First-principles data

At the SevenNet-l3i5 (machine-learned potential) level, Li2CdSiS2Se2 in Pm shows a K$_0$ of 36 GPa. At the MACE-MPA-0 (machine-learned potential) level, MoAsF6 in R-3 shows a K$_0$ of 29 GPa. According to MACE-MPA-0 (machine-learned potential), Ag$_2$BiInSn in C2/m has a K$_0$ of 42 GPa. According to DFT-r2SCAN, IrPt$_5$TaW in Amm2 (fixed TaWIrCo$_5$ cell) has a K$_0$ of 854 GPa. At the PET-MAD-S 1.6 (machine-learned potential) level, Fr2PdF6 in Fm-3m shows a K$_0$ of 34 GPa. According to PET-MAD-S 1.6 (machine-learned potential), CdPb$_2$S$_2$Se in C2 has a K$_0$ of 57 GPa. At the PET-OMat-S (machine-learned potential) level, AlCuNi$_2$ in P4/mmm shows a K$_0$ of 169 GPa. At the DFT-PBEsol level, PtSi in P6$_3$/mmc shows a K$_0$ of 201 GPa.